First-principles data

r²SCAN gives In₅AlGa₂Te₈ (space group C2, #5) (remark: doubtful: the cell and its end members may not have kept one structure) a ΔH_mix relative to In₅Ga₃Te₈ (C2) and In₅Al₃Te₈ (C2) of 34.59 meV atom⁻¹.